{"compound": "Ta vacancy in a stack of amorphous SiO2 between TaN(001) electrodes with 4.0 more O per nm²", "system": "interface 1, electrode-side interfacial plane, coordination 5 N + 1 O, 8.0×10^13 cm^-2", "method": "LAK", "remark": "one site in one model; includes another atom's leaving its site; not checked against measurements", "formation energy at the electrode's Fermi level (against bcc Ta) [eV]": -0.52}
{"compound": "Al_Hf in a stack of (010)-oriented m-HfO₂ between (001)-oriented TiN electrodes with an O excess of 7.5 nm⁻²", "system": "monoclinic HfO₂ region, 8.5 Å away from the last atomic plane of the electrode at interface 1, bonded to 7×O, 9.4×10¹³ cm⁻²", "method": "r²SCAN", "remark": "one site in one model; not checked against measurements", "defect formation energy, Fermi level at that of the electrode, fcc Al and hcp Hf references [eV]": 2.87}
{"compound": "Si on Mo's site in a stack of monoclinic HfO2(010) between Mo(110) electrodes", "system": "interface 1, electrode-side interfacial plane, coordination 10 Mo + 1 O, 9.4×10^13 cm^-2", "method": "LAK", "remark": "one site in one model; not checked against measurements", "formation energy at the electrode's Fermi level (against Si and bcc Mo) [eV]": -0.46}
{"compound": "Cl_O in the Ru(0001)/a-Al₂O₃/Ru(0001) stack", "system": "in amorphous Al₂O₃, 8.4 Å from the outermost electrode layer at interface 1, site with 3 Al nearest neighbours, areal density 10.5×10¹³ cm⁻²", "method": "LAK", "remark": "one site in one model; includes another atom's leaving its site; includes a wider rearrangement of the stack; a lone defect's would differ; not checked against measurements", "defect formation energy, EF set by the metal electrode, μ from the total energies of the Cl₂ and O₂ molecules [eV]": 1.46}